Computed values

PET-OMat-S (machine-learned potential) run on PtNiGe2 (P21/m) finished: formation energy = -0.38 eV atom⁻¹
SevenNet-0 (machine-learned potential) run on Ca2Sc2O5 (Ima2) finished: volume = 14.0 Å³/atom
revPBE run on CsNaF2 (R-3m) finished: volume = 21.7 Å³/atom
PET-OMat-S+D3(BJ) (machine-learned potential) run on GaAl2P3 (P3m1) finished: volume = 20.2 Å³/atom
PET-OMAD-S (machine-learned potential) run on Hf3Si3N8 (R3) finished: lowest zone-centre optic mode frequency (negative when imaginary) = 79.06 cm^-1
GGA-PBEsol run on SnHfO4 (P-421m), keeping the SnGeO4 lattice finished: computed lowest direct band-gap energy E_dir = 3.876 eV
GGA-PBE run on MgSiNi3 (Pm-3m) finished: formation energy = 0.04 eV atom⁻¹
GGA-PBEsol run on Mn2VSbTe5, sheet finished: computed VBM–CBM gap = 0.00 eV